DFT results

Nd3PbN (space group Pm-3m, #221) / DFT (r2SCAN) / volume 26.0 Å³/atom
AgIn2AsSe2 (space group I-4m2, #119) / PET-OMAD-S (machine-learned potential) / formation energy -0.30 eV/atom
Hf2Ti3NbN6 (space group P-3m1, #164) / DFT (PBEsol) / lowest optical phonon at the zone centre (negative if imaginary) 84.62 cm⁻¹
Zr4SiC2S (space group P-6m2, #187) / PET-OMat-S (machine-learned potential) / formation energy -1.10 eV/atom
AgCuSn (space group Imm2) / PET-OMat-S (machine-learned potential) / formation energy 0.08 eV/atom
Ba2Br5 (space group Ibam, #72), -2.25% biaxial strain in the (001) plane / DFT (r2SCAN) / lattice constant a 8.468 Å / lattice constant b 16.64 Å / lattice constant c 6.361 Å / density 4.996 g/cm³ / mean distance to the nearest neighbour 3.214 Å / shortest distance from Br to its first shell of neighbours 3.180 Å
Hg3PbSe4 (space group P-43m, #215) / DFT (PBEsol) (remark: doubtful) / mean electronic relative permittivity 10.80 / long-wavelength refractive index (mean over directions) 3.286
MgTiIrGa (space group F-43m, #216) / WC / computed band gap 1.00 eV
AlPS2Se2 (space group P1, #1) / N12 / mean electronic relative permittivity 5.545 / long-wavelength refractive index (mean over directions) 2.355
ZnSc2O (space group R3m, #160) / DFT (PBEsol) / elastic constant C13 58.79 GPa / elastic constant C33 190.8 GPa / elastic constant C44 27.41 GPa / Drude plasma energy (mean over directions) 3.274 eV / Drude plasma energy (in the basal plane) 3.737 eV / Drude plasma energy (along c) 2.056 eV
BaCaW2O8 (space group I-4, #82) / DFT (PBEsol) / volume 14.7 Å³/atom
Si3GeSn2 (space group I-4m2), +2% biaxial strain in the (001) plane / DFT (LDA) / computed band gap 0.00 eV
Sc4In3GaO12 (space group P-1) / DFT (PBEsol) / mean electron effective mass 0.44 m_e
Cu3VSe3Te (space group R3m, #160) / OFR2 / formation energy -0.45 eV/atom
Ag2HgSiSe2Te2 (space group Fmm2, #42) / DFT (LDA) / volume 27.3 Å³/atom
Ba2Sr2Li3AgAs4 (space group Imm2, #44) / DFT (PBEsol) (remark: doubtful) / static dielectric constant 25.6
C54 RuAl2, -1% biaxial strain in the (100) plane / DFT (PBEsol) / volume 13.5 Å³/atom
SnGe3Se3Te (space group Pm), -1.6% biaxial strain in the (001) plane / LC-ωPBE / computed band gap 4.14 eV
CsRb5Au2Br4 (space group C2/m, #12), -1.5% biaxial strain in the (001) plane, other dimensions held / DFT (r2SCAN) / static dielectric constant 5.0
AgZnVO4 (space group I-4, #82) / DFT (PBEsol) / lowest optical phonon at the zone centre (negative if imaginary) 57.62 cm⁻¹ / mean electronic relative permittivity 4.420 / long-wavelength refractive index (mean over directions) 2.102 / birefringence (extraordinary less ordinary index) 0.131
PtAu2 (space group P-3m1, #164) / OFR2 / density of states within about 0.2 eV of the Fermi level 0.404 states/eV per atom / mean Fermi velocity 8.219 10⁵ m/s
MgCaO2 (space group R-3m, #166), -0.8% biaxial strain in the (0001) plane / rigid-ion Morse (force field) / energy relative to the unstrained cell 1.129 meV/atom / mean in-plane stress, positive in tension -1.965 GPa
2H-BaNiO3 (space group P6_3/mmc, #194), +2% biaxial strain in the (0001) plane / hybrid DFT (HSE06) / computed smallest direct gap 3.220 eV
VMn3Ga2C2 (space group P3m1, #156) / hybrid DFT (HSE06) / density of states within about 0.2 eV of the Fermi level 0.246 states/eV per atom / spin polarisation near the Fermi level -25.97 % / largest spin moment on one atom 3.399 μB